According to HSE06 hybrid DFT, Mg3CdS4 in P-43m has a crystallographic density D_x of 2.787 g/cm³, an average nearest-neighbor distance of 2.465 angstrom, a lattice constant a of 5.717 angstrom, an average distance from Cd to its 4 nearest neighbors of 2.541 angstrom and an average distance from Mg to its 4 nearest neighbors of 2.454 angstrom. At the DFT-LDA level, a slab cut parallel to the (010) plane of Bi2InSbTe6 (thickness: approx. 10 Å, indexing: ordered cell, substitution: V for outermost Sb) shows a work function Φ of 4.48 eV. At the DFT (PBEsol) level, the (101) surface of Ag9Cu in P4/m (13.5 Å film) shows a work function Φ of 4.28 eV. At the HSE06 hybrid DFT level, Ti4Cu3Al in P4mm, #99 shows a density of states within about 0.4 eV of the Fermi energy of 0.338 states/eV per atom. According to mBEEF, the (110) surface of Cs2AgIrCl6 in Fm-3m (14.2 Å film) has a computed lowest direct bandgap of 0.690 eV. At the r2SCAN meta-GGA level, ordered Zr0.5Ti0.5AsTe0.5Se0.5 in Imm2, #44 shows a lattice constant a of 3.619 angstrom, a lattice constant b of 5.291 angstrom, a cell parameter along the c axis of 12.93 angstrom, a crystallographic density D_x of 6.647 g/cm³, an average nearest-neighbor distance of 2.703 angstrom and an average distance from Te to its 4 nearest neighbors of 2.837 angstrom. According to DFT (PBEsol), BaGeAs2 in I-42d, #122 has a volume per atom of 27.4 A^3/atom. At the r2SCAN meta-GGA level, neutral tantalum on the tungsten site (Ta_{W}) (8-fold site) in Ta5W4Pd in P4/mmm, #123 (40-atom supercell, elemental reference states) shows an energy of formation of 0.13 eV. According to r2SCAN meta-GGA, the neutral scandium vacancy (V_{Sc}) (8-fold site) in Sc5Si3 in P6_3/mcm, #193 (32-atom simulation cell, Si-rich chemical potentials) has an energy of formation of 1.35 eV. At the DFT (PBEsol) level, Ca2Ta2Ni11Pd in I4/mmm, #139 shows a computed band gap of 0.00 eV. According to BLYP, a tungsten dopant on a molybdenum site (W_{Mo}) in Cr3Si-type Mo3Pt (site fraction 1/24) has a density of states within about 0.4 eV of the Fermi energy of 1.016 states/eV per atom. At the DFT-LDA level, Ga substituting for Sn (site 1 of 4) in Mg3Sn5O8 in P4mm (1 in 10) shows a net μ_spin per cell of 0.925 μB and a maximum local spin moment of 0.188 μB. According to HSE06+D3(BJ), neutral sulfur on the gallium site (S_{Ga}) (site 3 of 3) in ordered In0.625Ga0.375Se0.625S0.375 in P3m1, #156 (48-atom host supercell) has a computed widest band gap in the vicinity of the Fermi level of 0.600 eV, a computed energy gap between occupied and unoccupied states of 0.132 eV, a net μ_spin per cell of 1 μB and a maximum local spin moment of 0.256 μB. At the EAM (force field) level, TiCuAl in P-6m2 (remark: doubtful: it relaxed to a cell whose proportions differ from the given one's by over 8%) shows a volume per atom of 15.6 A^3/atom. At the r2SCAN+rVV10 level, the (010) surface of PbTiO3 in C2/m (5.7 Å film) shows a VBM depth below vacuum of 5.37 eV. Measurements on PbTiO3 (P4mm) find an ionisation energy of 6.9 eV (valence band maximum relative to vacuum). At the DFT (PBEsol) level, an arsenic dopant on a sulfur site (As_{S}) (site 1 of 2) in ordered CdS0.6Se0.4 in Cm, #8 (site fraction 1/9) shows a substitution energy of 2.26 eV. At the DFT (PBEsol) level, the (11-20) facet of caesium nickel bromide (CsNiBr3) in P6_3/mmc, #194 (14.8 Å slab) shows a magnetic moment of 0.40 μ_B/atom. According to HSE06 hybrid DFT, Re3CdGe2 in P6/mmm, #191 has a computed band gap of 0.00 eV. According to MS-B86bl, Sb substituting for Sn (next to 3 Si and 1 Sn) in Sn5Ge7Si4 in P3m1 (1 in 15) has a computed energy gap between occupied and unoccupied states of 0.000 eV. At the HSE06 hybrid DFT level, neutral scandium on the aluminum site (Sc_{Al}) in Sc2Pt3Al in R-3m, #166 (24-atom supercell, elemental reference states) (remark: doubtful: it includes the strain energy of another functional's geometry) shows an energy of formation of 0.85 eV. According to SCAN+rVV10, a neutral Si vacancy in ZnSiO3 in Pnma (40-atom cell, from the pure elements) (remark: doubtful: it includes the strain energy of another functional's geometry) has an energy of formation of 12.86 eV. According to DFT (PBEsol), the neutral sulfur vacancy (V_{S}) in Pb2CdSSe2 in I4mm, #107 (30-atom supercell, elemental reference states) has an energy of formation of 2.12 eV. At the SCAN+rVV10 level, the (110) surface of Cs2TcBr6 in Fm-3m (14.8 Å film) shows a density of states within about 0.2 eV of the Fermi energy of 1.585 states/eV per atom. At the HSE06 hybrid DFT level, a tungsten dopant on a tantalum site (W_{Ta}) in ordered K0.5Na0.5TaO3 in Amm2, #38 (site fraction 1/6) shows a computed widest band gap in the vicinity of the Fermi level of 2.881 eV and a computed energy gap between occupied and unoccupied states of 0.000 eV.